DFT results

Cl9K2Ta3 [No. 12] / r²SCAN+rVV10 / density: 4.51 g/cm³
half-doped lanthanum strontium manganite (SrLaMn2O6) [No. 121] / r²SCAN+U / electrons per atom (filled shells, O 2p): 5.0 / band centre from the Fermi level (filled shells, O 2p): -3.49 eV
K2NpSbTe4 [P2/m] / r²SCAN+rVV10 shifted to the HSE06 gap / computed onset above band gap: 0.50 eV / onset of direct absorption at 10 per μm: 2.29 eV / direct absorption at 589 nm: 2.0 per μm / efficiency of an ideal solar cell 0.5 μm thick by direct absorption: 18.1 %
dolomite calcium magnesium dicarbonate [No. 148] / DFT (r2SCAN) / gap slope with pressure: 15.0 meV/GPa / computed gap slope with log volume: -1.42 eV / computed least direct gap slope with log volume: -1.01 eV / hydrostatic bulk modulus: 94.6 GPa; vs measured: bulk modulus 94.9 GPa (dolomite, single crystal, 298 K, adiabatic)